Calculated properties

According to r²SCAN, BaMg9Ag2 (#141) has a volume-normalised absorption cross-section of a small spherical particle in water over 400–700 nm of 14 μm²/μm³ and a volume-normalised absorption cross-section of a small spherical particle in water over 700–1350 nm of 3.4 μm²/μm³.
At the r²SCAN level, Mg3Ru2PdSn3 (P-62m) shows a volume-normalised absorption cross-section of a small spherical particle in water over 400–700 nm of 15 μm²/μm³ and a volume-normalised absorption cross-section of a small spherical particle in water over 700–1350 nm of 6.8 μm²/μm³.
At the r²SCAN level, Mg5TaPt6 (#65) shows a volume-normalised absorption cross-section of a small spherical particle in water over 400–700 nm of 17 μm²/μm³ and a volume-normalised absorption cross-section of a small spherical particle in water over 700–1350 nm of 5.1 μm²/μm³.
At the r²SCAN level, Sc3Mg3Pd2 (#189) shows a volume-normalised absorption cross-section of a small spherical particle in water over 400–700 nm of 26 μm²/μm³ and a volume-normalised absorption cross-section of a small spherical particle in water over 700–1350 nm of 4.7 μm²/μm³.
At the r2SCAN+rVV10 level, KLiAg2Cl6 (P1) shows a volume-normalised absorption cross-section of a small spherical particle in water over 400–700 nm of 24 μm²/μm³ and a volume-normalised absorption cross-section of a small spherical particle in water over 700–1350 nm of 15 μm²/μm³.
At the r²SCAN level, SrRh2Zn3 (#191) shows a volume-normalised absorption cross-section of a small spherical particle in water over 400–700 nm of 16 μm²/μm³ and a volume-normalised absorption cross-section of a small spherical particle in water over 700–1350 nm of 5.9 μm²/μm³.
According to r²SCAN, CaLaMgGa (#216) has a volume-normalised absorption cross-section of a small spherical particle in water over 400–700 nm of 20 μm²/μm³ and a volume-normalised absorption cross-section of a small spherical particle in water over 700–1350 nm of 5.4 μm²/μm³.
According to r²SCAN, Cu5Ag3 (#123) has a volume-normalised absorption cross-section of a small spherical particle in water over 400–700 nm of 30 μm²/μm³ and a volume-normalised absorption cross-section of a small spherical particle in water over 700–1350 nm of 1.1 μm²/μm³.